Simulation summary

r²SCAN run on Fe8Al (I4/mmm), (301) surface finished: specific surface energy = 2.36 J m⁻²